At the harmonic transition-state theory on RPBE//rev-vdW-DF2 level, the surface reaction BOC(CH<sub>3</sub>)(CHC(CH<sub>3</sub>)(O))(ads) → acac(ads) + B(ads) on Ru(10-11) (acac: acetylacetonate) (remark: the barrier may be too low, as DFT didn't follow the whole path) shows a lg(k<sub>fwd</sub>/s⁻¹) at 200 °C of 1.3, a lg(k<sub>fwd</sub>/s⁻¹) at 300 °C of 3.3, a lg(k<sub>fwd</sub>/s⁻¹) at 400 °C of 4.7 and a lg(k<sub>rev</sub>/s⁻¹) at 300 °C, site-normalised, unit coverages of 3.3. At the harmonic transition-state theory on r2SCAN+rVV10//rev-vdW-DF2 level, BHOCH(CH<sub>2</sub>N(CH<sub>3</sub>)<sub>2</sub>)(CH<sub>3</sub>)* + H* formation from BH<sub>2</sub>OCH(CH<sub>2</sub>N(CH<sub>3</sub>)<sub>2</sub>)(CH<sub>3</sub>)* on a (111)-oriented Cu surface (remark: the same calculation in rev-vdW-DF2 missed its lab check on barriers) shows a lg(k<sub>fwd</sub>/s⁻¹) at 200 °C of 10.8, a lg(k<sub>fwd</sub>/s⁻¹) at 300 °C of 11.2, a lg(k<sub>fwd</sub>/s⁻¹) at 400 °C of 11.5, a lg(k<sub>rev</sub>/s⁻¹) at 300 °C, site-normalised, unit coverages of 10.3 and a log10 of the reactive sticking probability at 300 °C of 0.0. According to harmonic transition-state theory on rev-vdW-DF2, the elementary step Rh(CH3CH(CH2)CH3)Cl2* + H* → RhCl2* + CH3CH(CH3)CH3* over RhAl(110) with mixed Al/Rh termination (remark: this method missed its lab check on barriers) has a log10 of the forward rate constant in s⁻¹ at 200 °C, per site at unit coverages of 5.3, a log10 of the forward rate constant in s⁻¹ at 300 °C, per site at unit coverages of 6.8, a log10 of the forward rate constant in s⁻¹ at 400 °C, per site at unit coverages of 7.8 and a lg(k<sub>rev</sub>/s⁻¹) at 300 °C, site-normalised, unit coverages of 1.9. At the harmonic transition-state theory on r2SCAN+rVV10//rev-vdW-DF2 level, the surface reaction cyclo[CH<sub>2</sub>CH<sub>2</sub>CH<sub>2</sub>CH<sub>2</sub>CH](ads) → cyclo[CH<sub>2</sub>CH<sub>2</sub>CH<sub>2</sub>CHCH](ads) + H(ads) on CoSi(100) with mixed Co/Si termination (remark: the same calculation in rev-vdW-DF2 missed its lab check on barriers; the slab's lower magnetic state isn't used) shows a lg(k<sub>fwd</sub>/s⁻¹) at 200 °C of 7.9, a lg(k<sub>fwd</sub>/s⁻¹) at 300 °C of 8.9, a lg(k<sub>fwd</sub>/s⁻¹) at 400 °C of 9.5 and a lg(k<sub>rev</sub>/s⁻¹) at 300 °C, site-normalised, unit coverages of 7.9.